r2SCAN+rVV10 + transition-state theory with a kT/h prefactor gives a Si dangling bond (backed by three Si) near the interface of HfO2 on Si(001) (0.7 Å into the Si from interface 2, the lower (001) face of Si against HfO2, total charge 0, reaction: Si• + NH3 → Si-NH2 + H) (remark: one path at one site in one model; the released atom ends up bonded, not free; more than one step, with one saddle converged; not checked against measurements) a common logarithm of the forward rate coefficient in s⁻¹, with zero-point correction, at 125 °C of 1.6, a common logarithm of the forward rate coefficient in s⁻¹, with zero-point correction, at 400 °C of 6.4, a base-10 logarithm of the reverse rate constant (s⁻¹) including zero-point energy at 125 °C of -1.4 and a base-10 logarithm of the reverse rate constant (s⁻¹) including zero-point energy at 400 °C of 4.7.
r2SCAN+rVV10 gives monoclinic (P21/c) ZrO2 with Y on 6.25% of the cation sites and compensating vacancies on 1.56% of the O sites (clamped to the polar phase's (001) plane at +3% biaxial strain, in its own lowest orientation, one quasi-random Zr30Y2O63 cell) (remark: not checked against measurements) a calculated bandgap energy (counting any defect levels) of 4.0 eV.
CCSD(T)//PBE0-D3(BJ) predicts that the gas-phase reaction VCl4 + NH3 → VCl3(NH2) + HCl (remark: not checked against measurements; the barrier from the reactants' complex may be much higher) has an enthalpy of activation, ΔH‡, at T = 298 K for a single step, with separated reactants as the zero of enthalpy of 70.4 kJ/mol.
ωB97M-V/SMD//B3LYP-D4 gives the intermediate in the aqueous oxidation of the Si-Si bond of SiH(SiH3)F-SiH3 (a cluster model of silicon) by H2O2 (3 further explicit waters, etchant at 1 mol/L, multistep oxidation; at this point: adduct) a Wiberg bond index (WBI) for the Si-Si bond to the departing group of 0.95, an IAO net charge q(Si) of the central atom of 0.76 e, a charge of the departing Si atom in the intrinsic atomic orbital basis of 0.34 e and a Si–O Wiberg index for the newly created bond of 0.40.
ωB97M-V//ωB97X-D3(BJ) predicts that gaseous TaCl5(PH3) (name: pentachloro(phosphine)tantalum) has a change in anion energy upon geometry optimization from the neutral structure of -0.39 eV.
DFT (LDA) predicts that wurtzite GaN with Er on 8.33% of the cation sites (stress-free, one quasi-random Ga44Er4N48 cell, uniform polarization reversal through the layered hexagonal structure) (remark: not checked against measurements) has a polarisation switching barrier of 408.4 meV per formula unit, an energy difference between the reversed and initial states at fixed dopant positions of 0.2 meV per formula unit and a Ps along c (ΔP/2) of 130.2 μC/cm2.
DFT (r2SCAN) gives an extra ruthenium atom in CH2-bridged organosilicate glass (SiCOH) with a CH2 bridge fraction of 0.25 (q = 0, average of the lowest-energy sites of the cells) (remark: the glass is a bond-switching model) a QB(Ru) of 0.06 e and a total magnetization of 1.3 Bohr magnetons.
DFT (PBEsol) predicts that the band of the O-H stretch of weakly hydrogen-bonded OH bonded to two Al (3 modes per cell) at the reacting site after the step O-H* + HfCl4 → O-HfCl3* + HCl on OH-terminated α-Al2O3(0001) with 15.3 bridging OH nm⁻² (cell area 1.4 nm²) (remark: not checked against measurements; the product may have lower forms; rough, from few k-points) has an IR intensity per cell summed over both in-plane directions of 570 km/mol.
transition-state theory on optB88-vdW//r2SCAN+rVV10 gives HfI4 adsorbed on a full inhibitor layer of aniline (bound by aniline → C6H6N* + ½ H2; 1.9 per nm²) on pristine Ru(0001) (1.57 nm² supercell) (remark: not checked against measurements; with estimated vibrations) an Arrhenius activation energy of molecular desorption at 250 °C of 1.73 eV, a log10 k_des (k_des in s⁻¹) for desorption of the intact molecule at 150 °C of -2.1, a log10 k_des (k_des in s⁻¹) for desorption of the intact molecule at 250 °C of 1.8 and a log10 k_des (k_des in s⁻¹) for desorption of the intact molecule at 350 °C of 4.5.
RPBE on rescaled r2SCAN geometries gives a freestanding NW (wire axis ∥ [110], D = 1.34 nm) of NiSi2 [Fm-3m, No. 225] (longitudinal transport at 300 K, one 41-atom Ni14Si27 unit per period) (remark: not checked against measurements) a ballistic Landauer conductance of 7.60 G₀, a Sharvin conductance per unit area of 0.406 ×10¹⁵ S/m², a ratio of ballistic conductance per cross-sectional area to that of the bulk of 0.683 and a conductivity relative to bulk at the same constant relaxation time of 0.700.
ωB97X-D3(BJ) predicts that the gas-phase formation of Al(NH2NH)F2 and HF from AlF3 and N2H4 by protonolysis has a length of the new aluminum–nitrogen bond in the first reaction product of 1.79 Å, a Mayer bond order of the new Al-N bond in the first product of 1.49, a Hirshfeld charge of Al in the first product of 0.66 e, a H-F bond length in the second product (bond formed by the reaction) of 0.93 Å and a second-product Mayer bond order for the newly created H–F bond of 0.97.
RPBE//r2SCAN+rVV10 predicts that the etch step *CuCl + *Cl → CuCl2(g) (the Cu is an adatom, and takes Cl from the terrace) on Cu(100) with 5.9 Cl per nm² on its terrace (1.01 nm² cell) (remark: not checked against measurements) has a ΔEr for forming the adsorbed products, before they desorb of -0.43 eV.